Calculated properties

Calculations on the Bi<sub>3</sub>OTe<sub>3</sub>(20-21) surface (space group P6<sub>3</sub>/m) with r2SCAN+rVV10 yield an E<sub>surf</sub> of 0.4 J/m². With vdW-DF-cx, we obtain for Bi<sub>4</sub>GeS<sub>7</sub> (space group C2/m) a theoretical density of 6.46 g/cm^3 and an energy relative to competing phases of 29 meV/atom. Calculations on Sr<sub>2</sub>PdSn<sub>6</sub> (space group P-3m1) with r2SCAN meta-GGA yield a formation energy per atom of -0.5 eV per atom. Calculations on the Ni<sub>2</sub>Si<sub>3</sub>(10-11) surface (space group P6<sub>3</sub>/mmc) (spin-paired calculation) with r2SCAN meta-GGA yield an E<sub>surf</sub> of 1.8 J/m². With r2SCAN with the RPA's correction, we obtain for a neutral V<sub>Pt</sub> center in RePt<sub>2</sub> (space group Immm) a Pt vacancy formation energy with RPA correction of 2.09 eV. With r2SCAN+U, we obtain for Co<sub>8</sub>GaB<sub>15</sub>O<sub>32</sub> (space group P1) a V/N of 8 Å³/atom. Calculations on Bi<sub>3</sub>SbTe<sub>6</sub> (space group R-3m) with r2SCAN+D4 yield a shear modulus μ of 17 GPa and a modulus of elasticity of 43 GPa. With r2SCAN+rVV10, we obtain for Sr<sub>3</sub>Cu<sub>4</sub>Zn<sub>4</sub> (space group Immm) a formation energy per atom of -0.1 eV per atom. Calculations on the TlAg<sub>2</sub>GaTe<sub>4</sub>(132) surface (space group I-4) with r2SCAN+rVV10 (remark: may be polar) yield an E<sub>surf</sub> of 0.4 J/m². Calculations on Er2Rh9B6 (space group P6/mmm) with r2SCAN meta-GGA yield a theoretical density of 9.69 g/cm^3, an energy relative to competing phases of -12 meV/atom and a D(E<sub>F</sub>) of 0.17 per eV per atom. With r2SCAN meta-GGA, we obtain for Ba6Cd2In (space group Fmmm) a bulk modulus B of 15 GPa. With r2SCAN meta-GGA, we obtain for Rb<sub>2</sub>AgVSe<sub>4</sub> (space group Fddd) an electronic dielectric permittivity ε<sub>el</sub> (r2SCAN meta-GGA) of 4.97. Calculations on the (211) surface of AgMg2InTe4 (space group I-42m) with r2SCAN+rVV10 yield an E<sub>surf</sub> of 0.5 J/m². Calculations on the Rh<sub>3</sub>Sn<sub>7</sub>(111) surface (space group Im-3m) with RPBE (remark: on (111), next to Rh) yield a dissociative adsorption barrier of gas-phase H<sub>2</sub> (RPBE) of 1.07 eV, a H<sub>2</sub> dissociation TS energy (RPBE) of 1.07 eV and a DFT-RPBE energy of side-by-side H<sub>2</sub> dissociation products of 0.71 eV. With HSE06 hybrid DFT, we obtain for GaS2 (space group C2/m) a computed E<sub>g</sub> (direct) of 1.65 eV. With r2SCAN meta-GGA, we obtain for the B2 LiTl(110) surface a work function φ of 3.6 eV. With r2SCAN+rVV10, we obtain for PtSb<sub>7</sub>Te<sub>16</sub>F<sub>48</sub> (space group P1) a total magnetic moment per atom of 0.0 Bohr magnetons per atom. With r2SCAN meta-GGA, we obtain for ScRh<sub>2</sub>Al (space group Fm-3m) a bulk modulus B of 180 GPa. With PBEsol, with the gap widened to HSE06's, we obtain for CdAlAsSe (space group R3m) (carriers: holes) an electronic dielectric constant with a scissor shift to the HSE06 band gap of 7.3 and a static permittivity ε<sub>s</sub> (HSE06-corrected band gap) of 10.1. Calculations on BaCdGeTe4 (space group Ama2) with DD-r2SCANH with spin-orbit coupling yield a computed E<sub>g</sub> of 1.3 eV. With DFT (PBEsol), we obtain for face-centered cubic gold a total magnetic moment per atom of 0.0 Bohr magnetons per atom. Calculations on Al<sub>7</sub>VW<sub>12</sub>O<sub>48</sub> (space group P1) with r2SCAN meta-GGA yield a formation energy per atom of -2.6 eV per atom. With r2SCAN meta-GGA, we obtain for a neutral V<sub>Al</sub> center in SmGd<sub>3</sub>Al<sub>4</sub>O<sub>12</sub> (space group Pm) (remark: 4f moments left out) a total magnetic moment difference (cell with one vacancy minus perfect cell) of -1 μB. Calculations on GdTl<sub>2</sub> (space group Cmmm) with r2SCAN meta-GGA yield a total magnetic moment per atom of 0.0 Bohr magnetons per atom.